[HSE06+D3(BJ)] AuF2 (Cmce): density of states within about 0.4 eV of the Fermi level = 0.258 states/eV per atom
[PBEsol] (1 1 0)-oriented O4TiV surface (Pmma), 4.0 Å film: density of states within about 0.2 eV of the Fermi level = 0.301 states/eV per atom, spin polarisation near the Fermi level = 63.58 %, largest spin moment on one atom = 0.734 μB
[LDA] Al2GaB3N6 (P31m), (10-10) surface, 4.3 Å film: electron affinity = 3.42 eV
[HSE06] Hf5RuZn4 (P4/mmm): calculated gap between filled and empty levels = 0.000 eV